r2SCAN+rVV10 predicts that Cmcm NiB(110) on Pnma Sb2Se3(100) (remark: this method failed a lab check: work of separation) has a work of separation of 0.93 J/m².
r2SCAN+U shifted to the HSE06 gap gives FeLi2Br4 in Cmmm a refractive index at 589 nm (along a) of 1.91, a refractive index at 589 nm (along b) of 1.95 and a refractive index at 589 nm (along c) of 1.94.
r2SCAN meta-GGA gives Pd4PtSn in Cmmm a field gradient Vzz (Pt) of -13.4 ×10²¹ V/m² and a field gradient's asymmetry (Pt) of 0.26.
r2SCAN + SOC gives WMnCo2 in P4/mmm an orbital moments (spins along c, W) of -0.127 μB, an orbital moments (spins along a, W) of -0.089 μB and an orbital moments (spins along a, Mn) of 0.011 μB.
r2SCAN + SOC gives EuSbO2Cl in Cmcm a magnetic anisotropy constant of 0.18 MJ/m³ and a magnetic anisotropy energy of 0.10 meV per magnetic atom.
r2SCAN meta-GGA predicts that Ga3In2P3S3 in Pmm2 has a rms displacement at 298 K (In, a) of 0.108 Å, a rms displacement at 298 K (In, b) of 0.097 Å, a rms displacement at 298 K (In, c) of 0.116 Å, a rms displacement at 298 K (Ga, a) of 0.091 Å, a rms displacement at 298 K (Ga, b) of 0.097 Å and a rms displacement at 298 K (Ga, c) of 0.093 Å.
r2SCAN meta-GGA predicts that AuAgZr in Imm2 has a field gradient's asymmetry (Ag) of 0.58.
HSE06 hybrid DFT gives an iron-on-magnesium substitution (Fe_Mg) in MgLi2Si in P-43m (3c lattice site at (0, 0.5, 0.5) in reduced coordinates) a transition level above valence band (0/-1) of 0.38 eV and a transition level below conduction band (0/-1) of 0.12 eV.